First-principles data

Task: estimate the HSE06 on r²SCAN+rVV10 geometries result for an isolated slab with 8 metal-atom layers built from bulk ferroelectric Pca21 Hf0.5Zr0.5O2 in the (110) orientation (polar c axis, alternating Hf and Zr planes, under -3% biaxial strain, clean surfaces) (remark: not checked against measurements; it may have no barrier to the lower form; only metastable).
Answer: surface formation energy (mean of both faces, relative to the equally strained crystal) 1.7 J m⁻², E − E_bulk(monoclinic P21/c, unstrained) 629.1 meV per cation and unsigned vacuum potential jump ΔV_vac between opposite faces 0.00 eV

Q: What does PBEsol on r²SCAN+rVV10 geometries give for an unsupported ultrathin film of alpha-phase Al2O3 (corundum, R-3c) consisting of 3 cation layers parallel to (01-12) (4.8 x 4.8 x 13.0 Å reference cell for hkl, uncovered surfaces) (remark: not checked against measurements)?
A: The surface formation energy (mean of both faces) is 2.2 J m⁻², the energy relative to the bulk α (corundum, R-3c) phase is 1098.1 meV per cation and the unsigned vacuum potential jump ΔV_vac between opposite faces is 1.78 eV.

Q: What does r²SCAN on r²SCAN+rVV10 geometries give for an isolated slab with 4 metal-atom layers built from bulk ferroelectric Pca21 ZrO2 in the (100) orientation (polar along c, both faces bare) (remark: not checked against measurements; it may have no barrier to the lower form; only metastable)?
A: The surface formation energy (mean of both faces) is 1.9 J m⁻², the ΔE vs. bulk monoclinic (P21/c) is 807.8 meV per cation and the unsigned vacuum potential jump ΔV_vac between opposite faces is 0.34 eV.

Task: estimate the r²SCAN+rVV10 result for a free-standing (101) slab of nonpolar orthorhombic (Pbcn) HfO2 with 5 cation layers (4.9 x 5.7 x 5.2 Å reference cell for hkl, uncovered surfaces) (remark: not checked against measurements).
Answer: surface formation energy (mean of both faces) 2.0 J m⁻², ΔE vs. bulk monoclinic (P21/c) 1140.9 meV per cation, relative energy of the parent bulk polymorph, referenced to bulk monoclinic P21/c 120.4 meV per cation and unsigned vacuum potential jump ΔV_vac between opposite faces 0.00 eV

Q: What does DFT (PBEsol) give for metallic rhodium(401) (space group Fm-3m, #225) (off-cut from (100), not reconstructed) (remark: not checked against measurements)?
A: The surface formation energy is 3.0 J m⁻².

Q: What does PBEsol on r²SCAN+rVV10 geometries give for a freestanding SnO2 thin film with (110) surfaces and 4 cation layers derived from the orthorhombic α-PbO2-type structure (Pbcn) (4.7 x 5.7 x 5.2 Å reference cell for hkl, uncovered surfaces) (remark: not checked against measurements)?
A: The surface formation energy (mean of both faces) is 1.3 J m⁻², the E − E_bulk(rutile, P42/mnm) is 451.3 meV per cation, the energy of the bulk counterpart above bulk rutile (P42/mnm) is 42.4 meV per cation and the unsigned vacuum potential jump ΔV_vac between opposite faces is 0.00 eV.

Q: What does PBEsol on r²SCAN+rVV10 geometries give for a (210) slab in vacuum with 16 cation layers cleaved from bulk rock-salt MgO (space group Fm-3m) (2×1 slab model with a 39 Å² cross section, 2 HF added to each of its two faces) (remark: not checked against measurements)?
A: The surface formation energy (mean of both faces, relative to the crystal and free HF at 0 K) is -0.3 J m⁻², the energy relative to the bulk rock salt (Fm-3m) phase and free HF at 0 K is -47.1 meV per cation and the binding energy per adsorbed HF relative to the pristine film (negative for favorable binding) is -2.515 eV.

Task: estimate the LDA on rescaled PBEsol geometries result for the (501) surface of RuAl (space group Pm-3m) (unreconstructed, vicinal to Al-ended (100), lowest-energy edge termination in PBEsol at midway chemical potentials, whose least coordinated atom is Al with 6 neighbours, with 0.5 more Al atoms per period than the crystal and its terraces would have) (remark: not checked against measurements).
Answer: surface formation energy (chemical potentials midway between the pure elements' limits) 1.7 J m⁻²

Task: estimate the PBEsol on r²SCAN+rVV10 geometries result for an isolated GaN(0001) slab of 3 cation planes built from the P6_3mc wurtzite phase (2×2 in-plane cell, positive termination decorated with F⁻ and negative termination with H⁺, 3 of each per 35 Å²) (remark: not checked against measurements).
Answer: surface formation energy (mean of both faces, relative to the crystal and free HF at 0 K) 0.2 J m⁻² and energy with respect to bulk wurtzite (P63mc) and gas-phase HF at 0 K 59.1 meV per cation

Task: estimate the r²SCAN+rVV10//rev-vdW-DF2 result for the (103) surface of VAl3 (space group I4/mmm) (outer planes as cut: Al/Al/V/Al at depths of 0.0/0.6/1.1/1.7 Å, axes: 3.8 × 3.8 × 8.3 Å) (remark: not checked against measurements).
Answer: surface formation energy (at mid-range chemical potentials) 2.2 J m⁻²

Q: What does one-shot HSE06 on r²SCAN+rVV10 orbitals and geometries give for a (110) slab in vacuum with 10 cation layers cleaved from bulk rock-salt AlN (space group Fm-3m) (zero adsorbate coverage) (remark: not checked against measurements)?
A: The surface formation energy (mean of both faces) is 3.5 J m⁻², the energy difference ΔE relative to the bulk P63mc wurtzite polymorph is 820.1 meV per cation and the energy of the crystal that it was cut from relative to the bulk wurtzite (P63mc) phase is 314.4 meV per cation.

Task: estimate the r²SCAN+rVV10 on rescaled PBEsol geometries result for iridium(553) (space group Fm-3m, #225) (off-cut from (111), not reconstructed) (remark: not checked against measurements).
Answer: surface formation energy 3.2 J m⁻²

Q: What does r²SCAN+rVV10 on rescaled PBEsol geometries give for nickel disilicide(021) (fluorite structure, unreconstructed, terrace ending in a whole Si-Ni-Si layer, vicinal to (111), second lowest-energy edge termination in PBEsol at midway chemical potentials, whose least coordinated atom is Ni with 4 neighbours, with 1 fewer Si atom per period than the crystal and its terraces would have) (remark: not checked against measurements)?
A: The surface formation energy (chemical potentials midway between the pure elements' limits) is 1.7 J m⁻².

Q: What does DFT (PBEsol) give for the (310) surface of W (space group Im-3m) (unreconstructed, vicinal to (110)) (remark: not checked against measurements)?
A: The surface formation energy is 4.1 J m⁻².
Experimentally, W (Im-3m) has a mean surface energy of 3 J/m².

Task: estimate the r²SCAN+rVV10//rev-vdW-DF2 result for vanadium disilicide(11-22) (space group P6_222, #180) (outer planes as cut: VSi2/Si/VSi/VSi2 at depths of 0.0/1.2/1.3/1.6 Å) (remark: not checked against measurements).
Answer: surface formation energy 2.7 J m⁻²

Q: What does RPBE//rev-vdW-DF2 give for zirconium disilicide(131) (space group Cmcm, #63) (outer planes as cut: Si2/ZrSi/Si/Zr at depths of 0.0/0.2/2.1/2.2 Å, axes: 3.7 × 14.8 × 3.7 Å) (remark: not checked against measurements)?
A: The surface formation energy (at mid-range chemical potentials) is 1.8 J m⁻².

Q: What does RPBE//rev-vdW-DF2 give for dinickel silicide(102) (space group Pnma, #62) (outer planes as cut: Ni/Ni/Ni2/Ni2 at depths of 0.0/0.5/0.9/1.2 Å, axes: 5.0 × 3.7 × 7.0 Å) (remark: not checked against measurements)?
A: The surface formation energy (at mid-range chemical potentials) is 2.5 J m⁻².

Task: estimate the RPBE//rev-vdW-DF2 result for the (201) surface of IrSi (space group Pnma) (outer planes as cut: Ir/IrSi/IrSi/Ir at depths of 0.0/0.2/1.2/1.5 Å, axes: 5.6 × 3.3 × 6.3 Å) (remark: not checked against measurements).
Answer: surface formation energy (at mid-range chemical potentials) 2.4 J m⁻²

Q: What does RPBE//rev-vdW-DF2 give for diplatinum silicide(301) (space group I4/mmm, #139) (outer planes as cut: Pt/Si/Pt/Pt at depths of 0.0/0.3/0.6/1.3 Å, axes: 4.0 × 4.0 × 6.0 Å) (remark: not checked against measurements)?
A: The surface formation energy is 1.2 J m⁻².

Q: What does LDA on rescaled PBEsol geometries give for the (2 -1 1) facet of nickel monoaluminide (space group Pm-3m, #221) (unreconstructed, vicinal to Al-ended (100), second lowest-energy edge termination in PBEsol at midway chemical potentials, whose least coordinated atom is Ni with 8 neighbours, with 1 fewer Al atom per period than the crystal and its terraces would have) (remark: not checked against measurements)?
A: The surface formation energy (chemical potentials midway between the pure elements' limits) is 2.3 J m⁻².

Q: What does PBEsol on r²SCAN+rVV10 geometries give for an isolated slab of 10 cation layers cut parallel to the (010) plane of β-Ga2O3 (space group C2/m) (both surfaces with 3 × (2 F in place of one O) per 69 Å² cell each, indexed to a 12.2 Å × 3.0 Å × 5.8 Å cell) (remark: not checked against measurements)?
A: The surface formation energy (mean of both faces, relative to the crystal and free HF and H2O at 0 K) is 0.2 J m⁻², the energy relative to the bulk β (C2/m) phase and free HF and H2O at 0 K is 51.1 meV per cation, the ΔE per O → 2 F exchange vs. the bare slab (HF in, H2O out, negative if favorable) is -1.618 eV and the unsigned vacuum potential jump ΔV_vac between opposite faces is 0.00 eV.